The point defect Vac_Ge[0] (site 1 of 2) in GeN4Si2 (space group Pm, monoclinic) (cell size N_atoms = 28) was studied in DFT-PBEsol, where its mean outward relaxation of the nearest neighbours around the defect equals 0.002 angstrom and its maximum atomic displacement in the host lattice equals 0.214 angstrom. the (10-10) ordered Sc0.5In0.5N surface (space group R-3m, rhombohedral) (thickness t = 3.8 Å) was studied in r2SCAN+D3(BJ), where its IP equals 4.43 eV. The point defect Vac_Bi[0] in Bi2K (space group Fd-3m, cubic) (24-atom supercell, Bi-rich conditions) was studied in MACE-MPA-0 (machine-learned potential), where its defect formation enthalpy ΔHf equals 0.33 eV. the (110) Heusler MnNi2Sn surface (space group Fm-3m, cubic) (thickness t = 6.3 Å) was studied in DFT-PBE, where its E_vac − EF equals 4.31 eV. The point defect Si_P (site 2 of 2) in Lu4P2S3 (space group P-6m2, hexagonal) (1 in every 6 substituted) was studied in DFT (LDA) (remark: doubtful), where its net μ_spin per cell equals 0.406 μB and its maximum local spin moment equals 0.055 μB. Within DFT-PBE, the point defect Vac_Al[0] in AlInS3 (space group R-3, rhombohedral) (cell size N_atoms = 30) is found to have a mean outward relaxation of the nearest neighbours around the defect of -0.033 angstrom and a maximum atomic displacement in the host lattice of 1.092 angstrom. Within GFN1-xTB (tight binding), the point defect Vac_Si[0] (next to 4 Si) in GeSi2 (space group I-4m2, tetragonal) (cell size N_atoms = 30) is found to have a calculated occupied-unoccupied gap of 0.000 eV. Al2BeO4 (space group P2_1/m, monoclinic) was studied in DFT-PBEsol, where its me* equals 0.43 m0. Within DFT-PBEsol, Al6BGaP8 (space group F-43m, cubic) is found to have a me* of 0.56 m0. Within DFT-PBE, the (110) surface of NbRuCoAl (space group P4mm) (8.7 Å film) (remark: doubtful: it includes the strain energy of another functional's geometry) is found to have a surface formation energy of 1.71 J m-2. the (11-20) CuTi surface (space group P-6m2, hexagonal) (thickness t = 5.4 Å) was studied in DFT-PBE, where its surface formation energy equals 1.52 J m-2. Within DFT (LDA), a neutral Si vacancy (site 2 of 3) in a sheet of Si3H (32-atom cell) is found to have a thickness t measured between outermost atomic centres of 9.993 angstrom, a mean outward relaxation of the nearest neighbours around the defect of -0.528 angstrom and a maximum atomic displacement in the host lattice of 1.111 angstrom.